Computed values

Within r²SCAN, vacancy-mediated migration of Li in ruthenium monosilicide (RuSi) (Pm3̄m, no. 221) (on the Si sublattice, in a pair with one Si vacancy) is found to have a Q_B(Li, TS) from Bader charge analysis of 0.82 e, a local magnetic moment on Li in the transition state of 0 μ_B, a transition-state relaxation volume of -3.4 Å3 and a minimum Li-Ru distance at the transition state of 2.26 Å.